{"compound": "surface species SiHN(C(CH3)(NCH3))(CH3) on mixed-terminated (Co/Si) CoSi2(110)", "method": "RPBE//rev-vdW-DF2", "remark": "the same calculation in rev-vdW-DF2 missed its lab check", "formation energy w.r.t. CH4(g) + NH3(g) + SiH4(g) + H2(g) [eV]": 4.94}
{"compound": "amorphous Ga-Zn oxide (Ga:Zn = 1:1)", "system": "O atom (bonded to 3 Ga; 3.65 Å from the defect) at interstitial H (charge -1; as H on metal; nearest metals Zn at 1.7 Å, Zn at 1.7 Å, Zn at 3.2 Å, Ga at 3.3 Å and Ga at 3.3 Å)", "method": "HSE06 on r2SCAN geometries", "remark": "such values missed their lab check; a learned potential made the glass; usually not the lowest form at this charge", "¹⁷O quadrupolar coupling constant C_Q [MHz]": 5.56}
{"compound": "O/W(110) at a coverage of 1.2 atoms/nm²", "system": "recoil ejection of WO from the surface, kick along the outward normal to the group WO as a whole with ligands that it shared with its neighbours, which has 10 W-W and 2 O-W bonds to the surface and whose W lies 1.16 Å below the highest atom, 0.85 nm² cell at 0 K", "method": "r²SCAN", "mean d_W-W to the surface prior to the kick [Å]": 2.91, "mean O-W bond length between it and the substrate before the kick [Å]": 2.05, "pre-kick W-O bond length in the group [Å]": 2.06, "summed Bader atomic charges of the moiety before the momentum kick [e]": -0.79, "Bader partial charge on the recoil tungsten atom before it is kicked [e]": 0.28, "mean Bader charge on the bonded W neighbors before the kick [e]": 0.05}
{"compound": "AlSc2", "space_group": "P63/mmc", "system": "randomly placed Al vacancies, defect-to-lattice-site ratio 5.9:100, corresponding to 18% of the aluminum positions", "method": "GGA-PBEsol", "remark": "many defects may have changed form on relaxing", "r.m.s. atomic displacement √⟨u²⟩ relative to the lattice sites [Å]": 0.33, "largest principal strain against the perfect crystal at equal volume, in any cell, uncertain by up to 2 points [%]": 1.6}
{"compound": "gaseous AsHPh", "system": "name: hydrido(phenyl)arsenic", "method": "binary-encounter-Bethe (BEB) theory on G0W0 levels//ωB97X-D3(BJ)", "remark": "not checked against measurements", "electron-impact total ionization cross section (TICS) at 8 eV [Å²]": 0.0228, "electron-impact total ionization cross section (TICS) at 10 eV [Å²]": 0.462, "electron-impact total ionization cross section (TICS) at 12 eV [Å²]": 1.69, "electron-impact total ionization cross section (TICS) at 15 eV [Å²]": 4.08, "electron-impact total ionization cross section (TICS) at 20 eV [Å²]": 8.18, "electron-impact total ionization cross section (TICS) at 30 eV [Å²]": 13.9}
{"compound": "clean platinum (111) surface", "system": "ordered monolayer of the alkyne C10H18 (R-C≡CH → RCC* + ½ H2, R = octyl), Γ = 5 molecules nm⁻², 1/cell", "method": "BEEF-vdW on rev-vdW-DF2 geometries", "remark": "this kind of calculation missed its lab check; such changes were mostly too negative", "work-function modification Δϕ due to the coating [eV]": -2.15}
{"compound": "Mo", "space_group": "Im-3m", "system": "randomly placed Br atoms on Mo sites, 3.0 per 100 lattice sites", "method": "GGA-PBEsol", "DOS at EF [states/(eV atom)]": 0.60}
{"compound": "h-BN", "system": "pair made of a carbon atom occupying a nitrogen lattice site and a boron monovacancy, at the measured lattice, charge -1, spin 1/2, about C1 symmetry, nucleus: N with 3 B at 1.44 to 1.47 Å, 2.79 Å from the atom with the most spin", "method": "PBEsol on HSE06 geometries", "remark": "a lower, rearranged state exists", "¹⁴N Fermi contact hyperfine constant [MHz]": 0.19, "¹⁴N anisotropic hyperfine constant b (A∥ = a + 2b) [MHz]": 1.79, "¹⁴N nuclear quadrupole coupling constant [MHz]": -0.60, "net unpaired spin inside the atomic Voronoi polyhedron [electrons]": 0.033}
{"compound": "AlAs", "space_group": "F-43m", "system": "Si on Al's site at the As core of the 30° Shockley partial, Burgers vector 1/6⟨112⟩, line along ⟨110⟩, glide plane (111), core structure: glide set, with its core atoms paired along the line, one defect per 16.1 Å of line", "method": "HSE06 on r2SCAN geometries", "remark": "the same calculation in r2SCAN missed its lab check in Si; includes the potential of a charged line, which depends on the cell", "defect–dislocation binding energy at EF = EV + 0.68 eV, positive for attraction [eV]": 0.07, "defect–dislocation binding energy at EF = EV + 1.34 eV, positive for attraction [eV]": 0.66}
{"compound": "4H-SiC", "space_group": "P63mc", "system": "pair made of a phosphorus atom occupying a silicon lattice site and a vanadium atom occupying a silicon lattice site, 4H polytype, charge +1, spin 1/2, on the quasi-cubic site of Si and the quasi-cubic site of Si, about C1 symmetry, nucleus: Si with 4 C at 1.88 to 1.90 Å, 3.13 Å from the atom with the most spin, mean of 2 alike", "method": "PBEsol on HSE06 geometries", "net unpaired spin inside the atomic Voronoi polyhedron [electrons]": 0.007}
{"compound": "RuSi", "space_group": "Pm-3m", "system": "molybdenum diffusing by the vacancy mechanism, Si-site species + V_Si pair, chemical-potential range cut off by elemental precipitation or spontaneous vacancies, stability against other compounds not imposed", "method": "RPBE on r2SCAN geometries", "remark": "the same calculation in r2SCAN missed its lab check; an upper bound; diffusion in real samples may be far faster", "activation energy of diffusion with equilibrium vacancies, Ru-rich [eV]": 2.64, "activation energy of diffusion with equilibrium vacancies, Si-rich [eV]": 3.12}
{"compound": "β-Si3N4(0001) surface with 6.0 NH2 groups and 6.0 NH groups per nm²", "system": "etch step (*N)Si(OH)3 + H2O(g) + H2O(g) → *NH + H2O(g) + Si(OH)4(g) (H2O breaking the last Si-N back bond, with a second H2O as the proton's relay; once the site has reacted with 2 H2O), 1.50 nm² slab model", "method": "r2SCAN+rVV10", "remark": "not checked against measurements", "combined adsorption energy E_ads of both molecules in the pre-reaction complex (negative if favourable) [eV]": -1.32, "energy of the separated products relative to the separated reactants [eV]": -0.07, "ΔE (separated reactants → adsorbed products) [eV]": -1.64, "E_des (both gaseous products together) [eV]": 1.57}
{"compound": "free-standing Hf0.5Zr0.5O2 slab (parent phase: tetragonal P42/nmc, orientation: (001), cation layers: 6)", "system": "layered order with alternate Hf and Zr planes, 3.6 × 3.6 × 5.2 Å reference cell for indices, +1.5% biaxial lattice strain, no surface passivation", "method": "r2SCAN+rVV10", "remark": "this method missed its lab check; it may have no barrier to the lower form; only metastable", "percent change in the distance between cation planes 1 and 2 with respect to the bulk (counting inward from each surface and averaging the two) [%]": 6.1, "percent change in the distance between cation planes 2 and 3 with respect to the bulk (counting inward from each surface and averaging the two) [%]": 0.2, "percent change in the distance between cation planes 3 and 4 with respect to the bulk (counting inward from each surface and averaging the two) [%]": 1.2}
{"compound": "GaAs (F-43m) with Sn on 3.12% of the As sites (6.9×10²⁰ cm⁻³)", "system": "periodic array of neutral dopants, at the undoped r2SCAN lattice, no spin-orbit coupling", "method": "r²SCAN", "remark": "the same calculation in HSE06 missed its lab check", "shift of the absorption onset to higher energy on adding as many holes to the rigid bands of the undoped host [eV]": 0.417, "m_opt (pristine host, rigid-band model, equal hole density) [m_e]": 0.409, "unscreened plasma energy Ep for an equal density of holes in the frozen band structure of the undoped crystal [eV]": 1.52}
{"compound": "wurtzite GaN", "system": "pair made of a calcium atom occupying a gallium lattice site and a beryllium interstitial defect, charge +1, C1 but nearly Cs symmetry, local vibrational mode: the 6th highest of 9 found about its light atoms, in a phonon gap", "method": "r²SCAN", "remark": "its lab check passed, but had no case like this; further local modes may be missing", "mode frequency (harmonic) [cm-1]": 500}
{"compound": "the reaction TiI4* → TiI3* + I* on Al-terminated Al3Ti(110) precovered with 17.1 H per nm²", "system": "1.4 nm² cell", "method": "harmonic transition-state theory on RPBE//rev-vdW-DF2", "remark": "the surface itself rearranges; the layer rearranges into a higher form than its reference, and a lower one may exist; an adsorbed state may be short-lived; it may split as it lands; the search may have missed a lower arrangement of the layer; may be too fast, as any rise to the separated fragments isn't counted; the reactant is unbound in this method, so this means little", "base-10 logarithm of the forward reaction rate constant in s⁻¹ at 200 °C": 13.0, "base-10 logarithm of the forward reaction rate constant in s⁻¹ at 300 °C": 13.1, "base-10 logarithm of the forward reaction rate constant in s⁻¹ at 400 °C": 13.1}